Computed values

OH-terminated amorphous SiO$_{2}$ (4.1 OH nm⁻²), C atom (bonded to 3 H and Al; one of 2 alike) of intact adsorbed AlMe2(OiPr), adsorbed at a surface density of 0.69 × 10¹⁴ per cm²
functional: HSE06 ΔSCF on r2SCAN+rVV10 geometries
remark: its lab check passed, but had no case like this; one small patch, and a learned potential made the glass; the surface is metastable, as it has a lower form; at best metastable, as a reacted form is lower
E$_{B}$(C 1s) (adsorbate-free surface E$_{vac}$ = 0, calibrated to one experimental line): 288.94 eV